| crystal | theory | remark | result | observed |
|---|---|---|---|---|
| orthorhombic MoO₃(100)/trigonal HfS₂(0001) stack | r2SCAN+rVV10 | - | work of separation 0.175 J/m²; shortest distance across 3.04 Å; interface dipole 0.419 eV | - |
| tetragonal PbClF(001) covered by tetragonal BiOBr(001) | r2SCAN+rVV10 with HSE06 band edges | - | valence offset (film less substrate) 0.138 eV; conduction offset (film less substrate) -1.35 eV | - |
| rhombohedral GaGeTe(0001)/hexagonal MoTe₂(0001) stack | r2SCAN+rVV10 | - | work of separation 0.241 J/m²; shortest distance across 3.94 Å; interface dipole -0.0381 eV | - |
| Si/Si0.8125Ge0.1875 on Si(001) | HSE06 + SOC | - | electron barrier from the first layer into the second 0.0546 eV; hole barrier from the first layer into the second -0.197 eV; theoretical first layer's gap 1.12 eV; theoretical second layer's gap 0.980 eV | - |
| AgPb on Al₂O₃ | DFT-r2SCAN | a learned potential made the glass | work function of the parted electrode 3.88 eV; unrelaxed work of separation 0.252 J/m² | - |
| tetragonal CuBSe₂(101) covered by monoclinic GdTaO₄(001) | r2SCAN+rVV10 with HSE06 band edges | 4f levels left out | valence offset (film less substrate) -3.72 eV; conduction offset (film less substrate) -0.468 eV | - |
| tetragonal Mn₂Au(001)/cubic Cu(100) stack | r2SCAN+rVV10 | - | work of separation 2.83 J/m²; shortest distance across 2.45 Å; contact potential 0.0118 eV | - |
| zinc-blende AsIn | DFT-r2SCAN | - | formation energy -0.39 eV per atom | formation enthalpy = -58.6 kJ/mol (298 K) |
| P6/mmm HfB2(11-20) on Pm-3m KMgF3(100) | r2SCAN+rVV10 | this method failed a lab check: work of separation | work of separation 0.965 J/m² | - |
| orthorhombic HfGe₂(021) deposited on rhombohedral NaTmS₂(10-14) | r2SCAN+rVV10 with HSE06 band edges | this method failed a lab check: a barrier's change between two metals on one substrate; 4f levels left out | electron barrier 1.38 eV; hole barrier 1.79 eV | - |
| cubic SiC₂N₄(100) covered by cubic CrN(100) | r2SCAN+rVV10 with HSE06 band edges | - | valence offset (film less substrate) 1.48 eV; conduction offset (film less substrate) -2.46 eV | - |
| W(110) (Im-3m)/tetragonal Hf₃Te₂(001) stack | r2SCAN+rVV10 | - | work of separation 1.44 J/m²; shortest distance across 2.73 Å; contact potential 0.988 eV | - |
| cubic Ca₂Ta₂O₇(100) covered by cubic GaP(100), coincidence cell 2 | r2SCAN+rVV10 with HSE06 band edges | - | valence offset (film less substrate) 1.19 eV; conduction offset (film less substrate) -0.312 eV | - |
| hexagonal MoTe₂(0001)/orthorhombic BaCl₂(001) stack | r2SCAN+rVV10 | - | work of separation 0.285 J/m²; shortest distance across 3.54 Å; interface dipole -0.0821 eV | - |
| Bi2Se3 on HfSeS | HSE06 with r2SCAN's spin-orbit shift | - | theoretical lower sheet's gap 1.41 eV; theoretical upper sheet's gap 0.915 eV | - |
| cubic Na₂Se(111)/trigonal MgI₂(0001) stack | r2SCAN+rVV10 | - | work of separation 0.168 J/m²; shortest distance across 3.39 Å; interface dipole 0.0643 eV | - |